DFT results

Task: estimate the r2SCAN+rVV10 result for CsBiCuCl6 (C2).
Answer: V/N 32.9 A^3/atom

Q: What does r2SCAN give for ScMgAuGa (F-43m)?
A: The V/N is 18.2 A^3/atom.

Q: What does r2SCAN give for Sc9C2Bi3 (P-3m1)?
A: The V/N is 20.4 A^3/atom.

Task: estimate the r2SCAN+rVV10 result for K2SnBi2 (C2/m).
Answer: V/N 36.7 A^3/atom